Within r2SCAN+rVV10, the etch step (*O)4Si + HF(g) → (*O)3SiF + *OH (HF breaking the Si-O back bond) on bare α-quartz SiO2(0001), closed by siloxane bridges (1.44 nm² slab cell) (remark: not checked against measurements) is found to have an adsorption energy before reaction (negative if bound) of -0.26 eV and a reaction energy from the separated reactants to the product of 1.00 eV.

The reaction SiCl2(g) + H* → SiHCl2* (insertion in a surface bond) at a surface Si atom at a step's edge on H-covered 4H-SiC(000-1) with bilayer steps (2.62 nm² cell) was studied in r2SCAN+rVV10 (remark: not checked against measurements), where its adsorption energy before reaction (negative if bound) equals -0.76 eV and its reaction energy relative to the separated reactants equals -1.71 eV.

Within RPBE//r2SCAN+rVV10, the etch step (*GeH)(*Si)2SiF + HF(g) → (*Si)2SiF2 + *GeH2 (HF breaking the Si-Ge dimer bond) on (100)-oriented Si0.5Ge0.5 with a 2×1 surface whose dimer atoms each carry one H (attack on the 2.46 Å bond of Si, initial distances to F, Si, Si and Ge of 1.62, 2.35, 2.36 and 2.46 Å respectively, 1.22 nm² slab cell) (remark: not checked against measurements; one random arrangement of the alloy) is found to have a reactant adsorption energy (negative if bound) of -0.05 eV and a reaction energy from separated reactants to product of -0.94 eV.

Within ωB97M-V//r2SCAN+rVV10, the etch step (*Si)GeF3 + F2(g) → *SiF + GeF4(g) (F2 breaking the last Ge-Si back bond; once the site has reacted with 2 F2; Ge in place of the reacting Si atom) on Si(100)-(2×1), with one F on each dimer atom (1.18 nm² cell) (remark: not checked against measurements) is found to have an adsorption energy before reaction (negative if bound) of -0.09 eV and an overall reaction energy, separated reactants to separated products of -6.20 eV.

Within r2SCAN+rVV10, the reaction SiH4(g) → SiH3* + H* (dissociative adsorption) at the two atoms of one dimer (bare As and bare As) on β phase of the clean GaAs(001)-c(4×4) surface (at the center dimer of a dimer block, 1.28 nm² supercell) (remark: not checked against measurements) is found to have an adsorption energy before reaction (negative if bound) of -0.25 eV.

The ligand transfer F* + HCl → Cl* + HF, which hands Cl to a top Al atom (originally bonded to 5 F) on α-AlF3 (11-20) (1.39 nm² slab cell) was studied in RPBE//r2SCAN+rVV10 (remark: not checked against measurements), where its adsorption energy before reaction (negative if bound) equals -0.25 eV, its overall reaction energy, separated reactants to separated products equals 0.37 eV, its E(adsorbed products) − E(separated reactants) equals -0.28 eV and its desorption energy of the gaseous reaction product equals 0.66 eV.

Within RPBE//r2SCAN+rVV10, the reaction N-H* + SiMe2(NMe2)2 → N-SiMe(NMe2)2* + CH4 (first ligand exchange) on β-Si3N4(0001) terminated with 6.0 NH2 and 6.0 NH groups per nm² (in-plane supercell area 1.50 nm²) (remark: not checked against measurements) is found to have an adsorption energy before reaction (negative if bound) of 0.31 eV, a reaction energy ΔE, separated reactants → separated products of 0.07 eV, a reaction energy excluding product desorption (separated reactants to adsorbed products) of 0.21 eV and an energy cost of desorbing the gaseous product from the surface of -0.14 eV.

The reaction O-H* + InMe3 → O-InMe2* + CH4 (first ligand exchange) on hydroxylated α-Al2O3(0001), with 15.3 bridging OH per nm² (1.37 nm² cell) was studied in HSE06-D3(BJ)//r2SCAN+rVV10 (remark: not checked against measurements), where its adsorption energy before reaction (negative if bound) equals -1.35 eV, its reaction energy ΔE, separated reactants → separated products equals -1.58 eV, its energy change from the separated reactants to the separated products, at the energetically preferred site found equals -1.67 eV, its reaction energy excluding product desorption (separated reactants to adsorbed products) equals -1.77 eV and its energy cost of desorbing the gaseous product from the surface equals 0.19 eV.